| Formula | Case | Theory | Remark | Result |
|---|---|---|---|---|
| the aqueous cleavage of the In-O bond of InCl2(H2O)-OIn(OH)2(H2O) (a cluster model of In2O3) by HF with H3O⁺ | 3 further explicit waters, etchant at 1 mol/L, its parts already together, an alternative to the lowest path found, a path on which the metal first binds the new group | PBE0-D3(BJ)/SMD//B3LYP-D4 | this method missed its lab check; rough, as a constrained structure stands in for a saddle; a structure keeps a stray imaginary mode; the metal has fewer neighbors than in many solids, so may react far more easily than its film; the metal may hold too few waters; ωB97M-V's barriers on metals are below measured ones; forms with a further bridge, which can be much lower, were left out | Gibbs free energy barrier at 25 °C (largest rise from the reactants or any preceding minimum) 36.6 kJ/mol |
| the aqueous cleavage of the Si-Si bond of Si(SiH3)(OH)2-SiH3 (a cluster model of silicon) by HF | 6 further explicit waters, etchant at 1 mol/L, associative path | ωB97M-V/SMD//B3LYP-D4 | this method missed its lab check; rough, as its top isn't a saddle | Gibbs free energy barrier at 25 °C (largest rise from the reactants or any preceding minimum) 62.9 kJ/mol; decadic logarithm of the Eyring–Polanyi rate per bond in s⁻¹ at 25 °C with etchant at 1 mol dm⁻³ 1.8; common logarithm of the per-bond second-order rate constant k2 in L mol⁻¹ s⁻¹ (Eyring theory, 25 °C, infinite dilution) 1.8 |
| Si-Si scission by OH⁻(aq) (Si model cluster: SiF₃-Si(OH)₃) | explicit solvation by 3 further H2O, 1 mol dm⁻³ etchant, associative mechanism as an alternative to the lowest route found | ωB97M-V/SMD//B3LYP-D4 | this method missed its lab check; the vibrations don't confirm a saddle | Gibbs free energy barrier at 25 °C (largest rise from the reactants or any preceding minimum) 92.0 kJ/mol |
| Si–F bond cleavage in Si(OH)₃-F by H2O in aqueous solution | pure water, 6 explicit water molecules added, via the associative pathway | r2SCAN-D4/SMD//B3LYP-D4 | this method missed its lab check | Gibbs free energy barrier at 25 °C (largest rise from the reactants or any preceding minimum) 60.1 kJ/mol; log₁₀(k_TST/s⁻¹) per bond (pure H₂O, 25 °C) 2.3 |
| reaction of Si(OH)₃-Si(OH)₃ with H2O in water breaking the Si-Si bond (Si cluster model) | associative mechanism in pure water, 3 extra explicit H2O, alternative to the lowest-energy path found | PBE0-D3(BJ)/SMD//B3LYP-D4 | this method missed its lab check | Gibbs free energy barrier at 25 °C (largest rise from the reactants or any preceding minimum) 118.2 kJ/mol |
| NH₃-assisted hydrolysis of the Si–N bond in the silicon nitride cluster model SiH(OH)₂-NHSiH₃ in aqueous solution | 3 additional explicit water molecules, 1 M etchant, associative mechanism | r2SCAN-D4/SMD//B3LYP-D4 | this method missed its lab check; ωB97M-V's Si-N barriers are far below those from measured etch rates | Gibbs free energy barrier at 25 °C (largest rise from the reactants or any preceding minimum) 42.9 kJ/mol; decadic logarithm of the Eyring–Polanyi rate per bond in s⁻¹ at 25 °C with etchant at 1 mol dm⁻³ 5.3 |
| Si–Ge bond oxidation in Si(GeH₃)(OH)F-GeH₃ (SiGe model cluster) by aqueous HO₂⁻ | alternative path (not the lowest found) via multi-step oxidation, 3 extra explicit waters, 1 M etchant | r2SCAN-D4/SMD//B3LYP-D4 | this method missed its lab check; rough, as a constrained structure stands in for a saddle; ωB97M-V's barriers for Ge and SiGe are far above those from measured etch rates | Gibbs free energy barrier at 25 °C (largest rise from the reactants or any preceding minimum) 42.5 kJ/mol |
| the aqueous cleavage of the Ti-O bond of Ti(OSiH3)2(OH)-OSiH3 (a cluster model of a silicate of Ti) by HF with H3O⁺ | 3 further explicit waters, etchant at 1 mol/L, its parts already together, a path on which the metal first binds the new group | r2SCAN-D4/SMD//B3LYP-D4 | this method missed its lab check; the metal has fewer neighbors than in many solids, so may react far more easily than its film; the metal may hold too few waters; ωB97M-V's barriers on metals are below measured ones; forms with a further bridge, which can be much lower, were left out | Gibbs free energy barrier at 25 °C (largest rise from the reactants or any preceding minimum) 31.4 kJ/mol; decadic logarithm of the Eyring–Polanyi rate per bond in s⁻¹ at 25 °C with the pre-formed etchant complex at 1 mol dm⁻³ 7.3 |
| aqueous oxidation of the Si-Sb bond of SiH2(OH)-SbH2 (a cluster model of antimony-doped silicon) by H2O2 with HF | concerted oxidation pathway, 3 extra explicit waters, 1 mol L⁻¹ pre-associated etchant | ωB97M-V/SMD//B3LYP-D4 | this method missed its lab check | Gibbs free energy barrier at 25 °C (largest rise from the reactants or any preceding minimum) 91.4 kJ/mol; decadic logarithm of the Eyring–Polanyi rate per bond in s⁻¹ at 25 °C with the pre-formed etchant complex at 1 mol dm⁻³ -3.2 |
| water-induced rupture of the Ge–Ge bond in the model germanium cluster GeH(GeH₃)(OH)-GeH₃ with the aid of H₃PO₄ in aqueous medium | 3 additional explicit water molecules, 1 M etchant, direct pathway without adduct formation | ωB97M-V/SMD//B3LYP-D4 | this method missed its lab check; ωB97M-V's barriers for Ge and SiGe are far above those from measured etch rates | Gibbs free energy barrier at 25 °C (largest rise from the reactants or any preceding minimum) 149.3 kJ/mol; decadic logarithm of the Eyring–Polanyi rate per bond in s⁻¹ at 25 °C with etchant at 1 mol dm⁻³ -13.4; common logarithm of the per-bond second-order rate constant k2 in L mol⁻¹ s⁻¹ (Eyring theory, 25 °C, infinite dilution) -13.4 |
| the aqueous cleavage of the Si-Ge bond of Si(GeH3)(OH)2-GeH3 (a cluster model of SiGe) by F⁻ | 2 further explicit waters, etchant at 1 mol/L, associative path | LC-ωPBE-D3(BJ)/SMD//B3LYP-D4 | this method missed its lab check; ωB97M-V's barriers for Ge and SiGe are far above those from measured etch rates | Gibbs free energy barrier at 25 °C (largest rise from the reactants or any preceding minimum) 34.5 kJ/mol; decadic logarithm of the Eyring–Polanyi rate per bond in s⁻¹ at 25 °C with etchant at 1 mol dm⁻³ 6.7 |
| cleavage by F⁻ with NH₄⁺ of the Si–O bond of Si(NH₂)(OH)₂–OSiH₃, a silicon oxynitride cluster, in aqueous medium | 3 more waters included explicitly, 1 mol dm⁻³ etchant with its components already associated, proceeds associatively | ωB97M-V/SMD//B3LYP-D4 | this method missed its lab check | Gibbs free energy barrier at 25 °C (largest rise from the reactants or any preceding minimum) 56.8 kJ/mol; decadic logarithm of the Eyring–Polanyi rate per bond in s⁻¹ at 25 °C with the pre-formed etchant complex at 1 mol dm⁻³ 2.8 |
| the aqueous cleavage of the Si-H bond of Si(SiH3)(OH)2-H (a cluster model of silicon) by HF2⁻ with NH4⁺ | 3 further explicit waters, etchant at 1 mol/L, its parts already together, associative path | LC-ωPBE-D3(BJ)/SMD//B3LYP-D4 | this method missed its lab check | Gibbs free energy barrier at 25 °C (largest rise from the reactants or any preceding minimum) 70.0 kJ/mol; decadic logarithm of the Eyring–Polanyi rate per bond in s⁻¹ at 25 °C with the pre-formed etchant complex at 1 mol dm⁻³ 0.5 |
| aqueous cleavage of the Si-O bond of Si(OH)3-OPO(OH)2 (a cluster model of phosphosilicate glass) by OH⁻ with N(CH3)4⁺ | 3 more waters included explicitly, 1 mol dm⁻³ etchant with its components already associated, proceeds associatively | ωB97M-V/C-PCM//B3LYP-D4 | this method missed its lab check | Gibbs free energy barrier at 25 °C (largest rise from the reactants or any preceding minimum) 55.5 kJ/mol; decadic logarithm of the Eyring–Polanyi rate per bond in s⁻¹ at 25 °C with the pre-formed etchant complex at 1 mol dm⁻³ 3.1 |
| Zn-O bond cleavage in Zn(OH)(H₂O)₂-OSn(OH)₃ (a cluster model for In, Ga, Zn or Sn oxides such as IGZO or ITO) by aqueous H₃PO₄ | plus 3 explicit H2O, etchant conc. 1 M, route beginning with attachment of the incoming group to the metal | LC-ωPBE-D3(BJ)/SMD//B3LYP-D4 | this method missed its lab check; the metal has fewer neighbors than in many solids, so may react far more easily than its film; the metal may hold too few waters; ωB97M-V's barriers on metals are below measured ones; forms with a further bridge, which can be much lower, were left out | Gibbs free energy barrier at 25 °C (largest rise from the reactants or any preceding minimum) 13.5 kJ/mol; decadic logarithm of the Eyring–Polanyi rate per bond in s⁻¹ at 25 °C with etchant at 1 mol dm⁻³ 10.4 |
| cleavage of the Si–N bond by H₃PO₄ in water for the SiF₃-N(CH₃)SiH₃ cluster model of SiCN | 3 additional explicit water molecules, 1 M etchant, associative mechanism | ωB97M-V/SMD//B3LYP-D4 | this method missed its lab check; rough, as its top isn't a saddle; ωB97M-V's Si-N barriers are far below those from measured etch rates | Gibbs free energy barrier at 25 °C (largest rise from the reactants or any preceding minimum) 49.1 kJ/mol; decadic logarithm of the Eyring–Polanyi rate per bond in s⁻¹ at 25 °C with etchant at 1 mol dm⁻³ 4.2 |
| Si-Ge bond oxidation of the SiGe model cluster Si(GeH₃)₃-GeH₃ by aqueous peroxyacetic acid/HF | concerted oxidation pathway, 3 extra explicit waters, 1 mol L⁻¹ pre-associated etchant | LC-ωPBE-D3(BJ)/SMD//B3LYP-D4 | this method missed its lab check; ωB97M-V's barriers for Ge and SiGe are far above those from measured etch rates | Gibbs free energy barrier at 25 °C (largest rise from the reactants or any preceding minimum) 143.0 kJ/mol; decadic logarithm of the Eyring–Polanyi rate per bond in s⁻¹ at 25 °C with the pre-formed etchant complex at 1 mol dm⁻³ -12.3 |
| aqueous cleavage of the Si-O bond of Si(OH)2-O in the ring Si(OH)2O(SiH2O) (a cluster model of strained SiO2) by two HF | 3 more waters included explicitly, 1 mol dm⁻³ etchant with its components already associated, proceeds associatively | PBE0-D3(BJ)/SMD//B3LYP-D4 | this method missed its lab check | Gibbs free energy barrier at 25 °C (largest rise from the reactants or any preceding minimum) 35.2 kJ/mol; decadic logarithm of the Eyring–Polanyi rate per bond in s⁻¹ at 25 °C with the pre-formed etchant complex at 1 mol dm⁻³ 6.6 |
| aqueous cleavage of the Si-O bond of Si(CH3)2-O in the ring Si(CH3)2O(SiH2O) (a cluster model of a low-k organosilicate) by acid hydrolysis with H3O⁺ | 3 additional explicit H₂O, etchant at 1 mol L⁻¹, alternative pathway (direct, no adduct) rather than the lowest found | ωB97M-V/SMD//B3LYP-D4 | this method missed its lab check; probably too high, as the hydronium must stay beside the bond | Gibbs free energy barrier at 25 °C (largest rise from the reactants or any preceding minimum) 55.5 kJ/mol |
| hydrolytic ring opening of the silicon nitride model cluster SiF₂NH(SiH₂NH)₂ at the Si–N bond of SiF₂-NH with H₃PO₄ assistance in aqueous solution | explicit solvation by 3 further H2O, 1 mol dm⁻³ etchant, associative mechanism as an alternative to the lowest route found | r2SCAN-D4/SMD//B3LYP-D4 | this method missed its lab check; the vibrations don't confirm a saddle; ωB97M-V's Si-N barriers are far below those from measured etch rates | Gibbs free energy barrier at 25 °C (largest rise from the reactants or any preceding minimum) 73.6 kJ/mol |
| aqueous reaction of water with the SiGe model cluster Si(GeH₃)(OH)₂-GeH₃ that breaks the Si–Ge bond | no further explicit waters, etchant at 1 mol/L, direct path with no adduct | PBE0-D3(BJ)/SMD//B3LYP-D4 | this method missed its lab check; ωB97M-V's barriers for Ge and SiGe are far above those from measured etch rates | Gibbs free energy barrier at 25 °C (largest rise from the reactants or any preceding minimum) 128.1 kJ/mol; log₁₀(k_TST/s⁻¹) per bond (pure H₂O, 25 °C) -9.7 |
| hydrolysis of the B-O bond in B(OH)₂-OSi(OH)₃ (a borosilicate glass cluster model) by water in aqueous solution | pure water, 6 explicit water molecules added, via the associative pathway | ωB97M-V/C-PCM//B3LYP-D4 | this method missed its lab check | Gibbs free energy barrier at 25 °C (largest rise from the reactants or any preceding minimum) 43.9 kJ/mol; log₁₀(k_TST/s⁻¹) per bond (pure H₂O, 25 °C) 5.1 |
| aqueous NH₂O⁻-mediated cleavage of Si-B in SiH₂(OH)-BH₃⁻, a cluster mimicking B-doped silicon | 3 additional explicit water molecules, 1 M etchant, direct pathway without adduct formation | ωB97M-V/SMD//B3LYP-D4 | this method missed its lab check; continuum solvation is poor at so high a charge | Gibbs free energy barrier at 25 °C (largest rise from the reactants or any preceding minimum) 127.7 kJ/mol; decadic logarithm of the Eyring–Polanyi rate per bond in s⁻¹ at 25 °C with etchant at 1 mol dm⁻³ -9.6; common logarithm of the per-bond second-order rate constant k2 in L mol⁻¹ s⁻¹ (Eyring theory, 25 °C, infinite dilution) -9.6 |
| the aqueous oxidation of the Al-N bond of Al(OH)2(H2O)-NH2 (a cluster model of AlN) by Br2 | 3 further explicit waters, etchant at 1 mol/L, multistep oxidation | ωB97M-V/C-PCM//B3LYP-D4 | this method missed its lab check; the metal has fewer neighbors than in many solids, so may react far more easily than its film; the metal may hold too few waters; ωB97M-V's barriers on metals are below measured ones | Gibbs free energy barrier at 25 °C (largest rise from the reactants or any preceding minimum) 91.3 kJ/mol; decadic logarithm of the Eyring–Polanyi rate per bond in s⁻¹ at 25 °C with etchant at 1 mol dm⁻³ -3.2 |